First-principles data

compound & symmetry & system & theory & remark & result \\
\hline
SnGeSi$_2$O$_8$ & Pmmm & strained +1.5% in shear between [100] and [001] & PBE & - & calculated minimum direct band gap 1.790 eV \\
Zn$_2$VGe$_2$ & Imm2 & - & WC & - & electronic DOS in a window of about ±0.2 eV centered on the Fermi energy 0.783 states/eV per atom; spin polarisation near the Fermi level 15.86 %; highest spin magnetic moment among all atomic sites 1.481 Bohr magnetons \\
GeSi$_7$ & Pmm2 & 2 GPa & LDA & without LO-TO splitting & ω$_{max}$(Γ) 523 cm^-1 \\
Rh$_2$Bi & Fm$\bar{3}$m & - & rSCAN & - & electronic DOS in a window of about ±0.2 eV centered on the Fermi energy 0.477 states/eV per atom; mean Fermi speed 6.272 10⁵ m/s \\